DFT results

CoSi2 in Fm-3m, fluorite-type structure, in shear on (110) along [1-10], other stresses relaxed | RPBE (remark: past the first instability in r2SCAN) | shear stress based on instantaneous area at a shear strain γ of 21%: 9.34 GPa | shear stress based on instantaneous area at a shear strain γ of 24.5%: 11.0 GPa | shear stress based on instantaneous area at a shear strain γ of 28%: 12.8 GPa | shear stress based on instantaneous area at a shear strain γ of 31.5%: 15.3 GPa | shear stress based on instantaneous area at a shear strain γ of 35%: 17.7 GPa | shear stress based on instantaneous area at a shear strain γ of 38.5%: 20.0 GPa
AlAs in No. 216, under a constant hydrostatic pressure of 4 GPa, in shear on (111) along [11-2], other stresses relaxed, stress and strain counted from the hydrostatic state | GGA-PBEsol | shear stress based on instantaneous area at a shear strain γ of 21%: 3.78 GPa | shear stress based on instantaneous area at a shear strain γ of 24.5%: 3.96 GPa | shear stress based on instantaneous area at a shear strain γ of 28%: 3.97 GPa | shear stress based on instantaneous area at a shear strain γ of 31.5%: 3.88 GPa
Rh in No. 225, in shear on (001) along [110], other stresses relaxed | r²SCAN (remark: past the first instability in r2SCAN) | shear stress based on instantaneous area at a shear strain γ of 14%: 21.6 GPa | shear stress based on instantaneous area at a shear strain γ of 17.5%: 23.4 GPa | shear stress based on instantaneous area at a shear strain γ of 18.6%: 23.5 GPa | shear stress based on instantaneous area at a shear strain γ of 21%: 22.9 GPa | shear stress based on instantaneous area at a shear strain γ of 24.5%: 20.5 GPa
WC in P-6m2, WC-type structure, under a constant hydrostatic pressure of 8 GPa, in shear on (0001) along [1-100], other stresses relaxed, stress and strain counted from the hydrostatic state | r²SCAN | shear stress based on instantaneous area at a shear strain γ of 15.7%: 39.3 GPa | shear stress based on instantaneous area at a shear strain γ of 17.5%: 38.5 GPa | shear stress based on instantaneous area at a shear strain γ of 21%: 35.1 GPa